First-principles data

Formula; Symmetry; Case; Functional; Remark; Result
triclinic Cd3B2O6; P-1; -; r²SCAN; -; "lattice constant a 6.132 Å; unit cell dimension b 6.173 Å; c lattice constant 7.450 Å"
1T-platinum diselenide; -; -; HSE12s; -; density of states within about 0.4 eV of the Fermi energy 0.146 states/eV per atom
Li2UN2; P-3m1; (11-20) surface, 3.4 Å film; HSEsol; -; ionization potential (IP) 2.46 eV
orthorhombic InCrS3; Cmc2_1; -; rVV10; -; formation energy per atom -0.69 eV per atom
layered hexagonal MgMoN2; -; -; DD-PBE0; -; "calculated largest gap near EF 1.120 eV; calculated energy of the lowest unoccupied state relative to the highest occupied state 1.120 eV"
orthorhombic Zr4Co; Ibam; -; LDA; doubtful: it includes the strain energy of another functional's geometry; formation energy per atom -0.10 eV per atom
tetragonal RhCu; I4_1/amd; (101) surface plane, 9.9 Å thick film; HSE06; -; E_vac − EF 4.89 eV
phi-AgIn2; I4/mcm; calcium incorporated on the indium sublattice (CaIn), 1 of 16 replaced; MS-PBEl; -; density of states within about 0.4 eV of the Fermi energy 0.374 states/eV per atom
orthorhombic Y6PdCu5; Cmmm; (010) surface plane, 14.6 Å thick film; GGA-PBEsol; -; E_vac − EF 3.24 eV
ZrRuCo4; F-43m; -; r²SCAN; -; "density of states within about 0.4 eV of the Fermi energy 0.993 states/eV per atom; spin polarisation in the vicinity of the Fermi level -54.94 %; maximum local spin moment 1.795 Bohr magnetons"
tetragonal Al2SbBi; I-42d; (110) surface plane, 8.8 Å thick film; HSE06; -; calculated lowest direct bandgap 1.628 eV
rhombohedral Sc8P3Te3S; R-3m; neutral phosphorus-site vacancy (VP), supercell size: 30 atoms, reference: pure elements; PET-MAD-S 1.6 (machine-learned potential); -; energy of formation 4.21 eV